DFT results

## Si-for-Al substitution at the (112)[1-10] symmetric tilt grain boundary in the θ phase CuAl2, 1 solute atom per 0.83 nm²
RPBE results
remark: not checked against measurements
solute binding energy at the most stable site relative to a substitutional site in bulk CuAl2, negative if bound: -0.03 eV